amorphous Ga40O60, H atom occupying an O site, mean over sites by HSE06 hybrid DFT (remark: this method failed its lab check; a learned potential made the glass; often metastable) -> transition level above valence band (+1/0) 4.33 eV, transition level below conduction band (+1/0) -0.57 eV
amorphous Al42.86N14.29O42.86, electrons trapped by the film itself, mean over sites by HSE06 hybrid DFT (remark: this method failed its lab check in oxides; a learned potential made the glass; often metastable) -> transition level above valence band (0/-1) 4.85 eV, transition level below conduction band (0/-1) -0.28 eV, transition level above valence band (0/-2) 4.51 eV, transition level below conduction band (0/-2) 0.06 eV